Q: What does transition-state theory on optB88-vdW//r²SCAN+rVV10 give for tetrakis(dimethylamido)hafnium adsorbed on a full inhibitor layer of 1,2-ethanedithiol (bound by ethanedithiol + OH* → C2H5S2* + H2O; 3.3 per nm²) on amorphous HfO₂ with 6.7 OH/nm² (1.19 nm² supercell, gas pressure 10 Pa) (remark: not checked against measurements; one patch of a glass that a learned potential made; with estimated vibrations)?
A: The log10(θ) at adsorption-desorption equilibrium for the intact molecule, 250 °C, reactions ignored is -6.9.

Q: What does transition-state theory on optB88-vdW//r²SCAN+rVV10 give for bis(acetylacetonato)dioxomolybdenum adsorbed on a full inhibitor layer of bis(dimethylamino)dimethylsilane (bound by SiMe2(NMe2)2 → SiC4H12N* + C2H6N*; 1.3 per nm²), less one molecule per cell, on clean W(110) (1.48 nm² supercell, gas pressure 10 Pa) (remark: not checked against measurements; with estimated vibrations)?
A: The log10(θ) at adsorption-desorption equilibrium for the intact molecule, 250 °C, reactions ignored is 0.0.

Q: What does r²SCAN+rVV10 give for the reaction GaMe3 → GaMe2* + Me* (GaMe3 = trimethylgallium) at a full inhibitor layer of aniline (bound by aniline → C6H6N* + ½ H2; 4.5 per nm²), less one molecule per cell, on clean TiN(100) surface (lateral cell area: 1.78 nm²) (remark: not checked against measurements)?
A: The reaction energy from the separated reactants to the adsorbed products is -0.52 eV.

Task: estimate the transition-state theory on ωB97M-V//r²SCAN+rVV10 result for tricarbonyl(trimethylenemethane)ruthenium adsorbed on a full inhibitor layer of (dimethylamino)trimethylsilane (bound by SiMe3(NMe2) + H* → SiC3H9* + C2H7N; 2.5 per nm²) on hydroxylated α-cristobalite SiO₂(101) (4.9 single silanols/nm²) (1.63 nm² supercell, gas pressure 10 Pa) (remark: not checked against measurements; with estimated vibrations).
Answer: log10(θ) at adsorption-desorption equilibrium for the intact molecule, 250 °C, reactions ignored -9.5

Q: What does transition-state theory on rev-vdW-DF2//r²SCAN+rVV10 give for HfCl4 adsorbed on a full inhibitor layer of (dimethylamino)trimethylsilane (bound by SiMe3(NMe2) → SiC3H9* + C2H6N*; 1.1 per nm²) on Ru(0001)-(2×2)-O (0.25 ML, hcp sites) (1.76 nm² supercell, gas pressure 10 Pa) (remark: not checked against measurements; the inhibitors move aside, over an unknown barrier; with estimated vibrations)?
A: The log10(θ) at adsorption-desorption equilibrium for the intact molecule, 250 °C, reactions ignored is 0.0.

Q: What does optB88-vdW//r²SCAN+rVV10 give for the reaction Ru(EtCp)2 → C14H17Ru* + H* (by C-H scission; Ru(EtCp)2 = bis(ethylcyclopentadienyl)ruthenium) at a full inhibitor layer of 1,2-ethanedithiol (bound by ethanedithiol → C2H5S2* + ½ H2; 6.1 per nm²), less one molecule per cell, on clean Cu(111) (lateral cell area: 1.48 nm²) (remark: not checked against measurements; the inhibitors move aside, over an unknown barrier; the reference layer relaxed to a lower form)?
A: The transition-state level, with the zero of energy at the separated reactants is 0.90 eV, the activation energy from the adsorbed state is 1.95 eV, the change in transition-state energy due to the inhibitor (inhibited − uninhibited, most favorable site on each) is 0.73 eV and the reaction energy from the separated reactants to the adsorbed products is 0.69 eV.